formula & case & theory & remark & binding energy offset of the ruthenium 3d5/2 photoemission peak from the substrate's own peak [eV] \\
\hline
bare RuAl(110) & surface Ru atom (bonded to H, 6 Al and 4 Ru, and to S of the adsorbate; 0.2 Å above the adsorbate-free surface's top heavy atom) beside reacted EtSH (split into C2H5S (on Ru) and H (on Ru)), coverage 1.00 per nm² & RPBE ΔSCF on r²SCAN+rVV10 geometries & its lab check passed, but had no case like this; other products may be lower & 0.42 \\